DFT results

When Lu$_{2}$N (P6$_{3}$mc) is calculated with PET-OMat-S (machine-learned potential), the mean atomic volume is 19.1 A^3/atom. When KIrSe$_{2}$ (P$\bar{3}$m1) is calculated with PBEsol, the mean atomic volume is 22.7 A^3/atom. We ran r2SCAN-L on TeSe (P1) (remark: doubtful: it relaxed to a cell whose proportions differ from the given one's by over 8%) and found that its mean atomic volume is 32.3 A^3/atom. We ran HSEsol+SOC on Ta$_{2}$Mn (I4/mmm) and found that its mean atomic volume is 15.2 A^3/atom.